Calculated properties

SnTi5 (space group Cmmm) was studied in DFT (r2SCAN), where its plasma energy ħω_p equals 1.71 eV, its root-mean-square Fermi velocity equals 1.90 ×10⁵ m/s, its electrical resistivity times electron MFP equals 34.6 ×10⁻¹⁶ Ω m², its minimum plasma energy ħω_p equals 1.38 eV, its largest principal value of ωp equals 2.05 eV and its figure of merit ρλ along the optimal transport axis equals 25.3 ×10⁻¹⁶ Ω m².
InPtMg2Ba (space group I4mm) was studied in DFT (r2SCAN), where its plasma energy ħω_p equals 4.77 eV, its root-mean-square Fermi velocity equals 5.77 ×10⁵ m/s, its electrical resistivity times electron MFP equals 13.8 ×10⁻¹⁶ Ω m², its minimum plasma energy ħω_p equals 4.71 eV, its largest principal value of ωp equals 4.80 eV and its figure of merit ρλ along the optimal transport axis equals 12.4 ×10⁻¹⁶ Ω m².